Task: estimate the PBE0+SOC result for ZnSiO3 (Amm2).
Answer: lowest zone-center optical phonon frequency (negative if imaginary) 88.67 cm-1

Task: estimate the rVV10 result for Sc4O4I3Br (Cm).
Answer: lowest zone-center optical phonon frequency (negative if imaginary) 24.58 cm-1

Q: What does PBEsol give for Hg4SSeTe2 (R3m)?
A: The lowest zone-center optical phonon frequency (negative if imaginary) is 16.61 cm-1.

Task: estimate the SG4 result for Hg2SnSiAs4 (I-4) ((001) in-plane biaxial strain of -1%).
Answer: lowest zone-center optical phonon frequency (negative if imaginary) 18.30 cm-1

Task: estimate the r2SCAN+rVV10 result for PdTeO3 (P21/m) (+0.5% biaxial strain in the (001) plane).
Answer: lowest zone-center optical phonon frequency (negative if imaginary) 88.70 cm-1

Task: estimate the r²SCAN result for NaSnIrH6 (P3m1) (in the unit cell of NaPbIrH6).
Answer: lowest zone-center optical phonon frequency (negative if imaginary) -25.49 cm-1, direction-averaged optical dielectric constant 5.791, static refractive index n(0) averaged over directions 2.406 and ne − no -0.440

Task: estimate the PBEsol result for Ru4NiRh3P4 (P-43m).
Answer: lowest zone-center optical phonon frequency (negative if imaginary) 84.24 cm-1

Task: estimate the PBE0 result for Cu2ZnSiSSe3 (Cm) ((001) in-plane biaxial strain of +1.6%).
Answer: lowest zone-center optical phonon frequency (negative if imaginary) 68.73 cm-1

Q: What does PBEsol give for Ga4P2AsSb (P3m1) (in the unit cell of Al4P2AsSb)?
A: The lowest zone-center optical phonon frequency (negative if imaginary) is 41.16 cm-1.

Q: What does SevenNet-l3i5 (machine-learned potential) give for c-BN (under +0.75% shear between [110] and [001])?
A: The lowest zone-center optical phonon frequency (negative if imaginary) is 792.6 cm-1.

Task: estimate the rVV10 result for Sn3CuO4 (Amm2).
Answer: lowest zone-center optical phonon frequency (negative if imaginary) 64.44 cm-1

Task: estimate the LDA result for rock salt GaTe (Fm-3m) (+2.25% equibiaxial strain in (001), other strain components zero).
Answer: lowest zone-center optical phonon frequency (negative if imaginary) 54.17 cm-1

Q: What does PBEsol+D3 give for Na2CdO2 (I4/mmm)?
A: The lowest zone-center optical phonon frequency (negative if imaginary) is 92.49 cm-1.

Task: estimate the r²SCAN result for HfSeH2 (Pmn21) (-2% uniaxial deformation along [100]).
Answer: lowest zone-center optical phonon frequency (negative if imaginary) 96.96 cm-1

Task: estimate the HISS result for IrGaGe (F-43m) (in the unit cell of CoGaGe).
Answer: lowest zone-center optical phonon frequency (negative if imaginary) 248.2 cm-1

Task: estimate the PET-OMAD-S (machine-learned potential) result for Sr2CuAg (P4/mmm).
Answer: lowest zone-center optical phonon frequency (negative if imaginary) 69.52 cm-1

Q: What does PBEsol give for ScSi (Cmcm) (in the unit cell of YSi)?
A: The lowest zone-center optical phonon frequency (negative if imaginary) is 147.6 cm-1.

Q: What does LDA give for Ti2SnAsTe2 (P-4m2)?
A: The lowest zone-center optical phonon frequency (negative if imaginary) is 77.33 cm-1.

Q: What does PBEsol give for rock salt CaTe (Fm-3m) ((001) in-plane biaxial strain of -2.4%)?
A: The lowest zone-center optical phonon frequency (negative if imaginary) is 148.8 cm-1, the mean κ_lat (T = 300 K) is 14.52 W m⁻¹ K⁻¹, the lattice contribution to the thermal conductivity normal to the c axis at 300 K is 16.70 W m⁻¹ K⁻¹, the lattice thermal conductivity in the c direction at 300 K is 10.15 W m⁻¹ K⁻¹ and the average κL at 300 K (isotopically pure) is 15.30 W m⁻¹ K⁻¹.

Task: estimate the PBEsol result for Y3Sc2GaN6 (Cmmm).
Answer: lowest zone-center optical phonon frequency (negative if imaginary) -224.6 cm-1

Task: estimate the PBEsol result for zircon-type LuVO4 (I41/amd).
Answer: lowest zone-center optical phonon frequency (negative if imaginary) 93.14 cm-1, direction-averaged optical dielectric constant 4.494, static refractive index n(0) averaged over directions 2.120 and ne − no 0.195

Q: What does PBEsol give for Ti3Mo2WB6 (C2)?
A: The lowest zone-center optical phonon frequency (negative if imaginary) is 195.3 cm-1.

Task: estimate the rev-vdW-DF2 result for K2NiF4-type Ca2SiO4 (I4/mmm).
Answer: lowest zone-center optical phonon frequency (negative if imaginary) 197.7 cm-1

Q: What does r2SCAN+D3(BJ) give for Sc2SbAsO6 (R3m)?
A: The lowest zone-center optical phonon frequency (negative if imaginary) is 75.69 cm-1, the direction-averaged optical dielectric constant is 4.069, the static refractive index n(0) averaged over directions is 2.017 and the ne − no is -0.118.